Simulation summary

| compound | case | functional | remark | result |
|---|---|---|---|---|
| amorphous MoO3 with 4.1 OH per nm² (a model of molybdenum's native oxide) | reaction MoCl5 → MoCl4* + Cl* at a full inhibitor layer of butanethiol (bound by BuSH + OH* → C4H9S* + H2O; 4.1 per nm²), less one molecule per cell,, 1.46 nm² cell, gas at 10 Pa | transition-state theory on HSE06-D3(BJ)//r²SCAN+rVV10 | not checked against measurements; a product has no bond to the surface, and might desorb; a structure isn't fully relaxed; a surface atom is drawn up, over an unknown barrier; from a constrained structure, not a true saddle; its electronic state is in doubt; may be too low, as electrons probably enter the slab's coarsely sampled conduction band; one patch of a glass that a learned potential made; the product can fall back, so it assumes a further step that takes 1 s; with estimated vibrations | base-10 logarithm of the per-site net rate in s⁻¹ at 250 °C, assuming no competing reactions -2.3; base-10 logarithm of the per-site net rate in s⁻¹ at 400 °C, assuming no competing reactions -4.9; base-10 logarithm of the per-site net rate in s⁻¹ at 550 °C, assuming no competing reactions -6.5 |
| H2 adsorbed on Ir(111) precovered with 2.5 (MeCp) per nm² | 1.61 nm² cell | RPBE//rev-vdW-DF2 | the same calculation in rev-vdW-DF2 missed its lab check on clean surfaces | adsorption energy (negative values indicate binding) 0.03 eV |